Simulation summary

r2SCAN meta-GGA predicts that HfIrSn (space group P6̄2m) has a shear modulus of 72 GPa and a Young's modulus of 190 GPa.